{"compound": "BaMg5Bi4", "space_group": "P-3m1", "system": "Ba on Mg's site, site 1b at 0 0 0.5, in the growth that favours it most", "method": "r²SCAN+rVV10 with HSE06 band edges", "formation energy in the 0 charge state with the Fermi level at the valence band maximum [eV]": 0.81, "formation energy in the -1 charge state with the Fermi level at the valence band maximum [eV]": 1.95}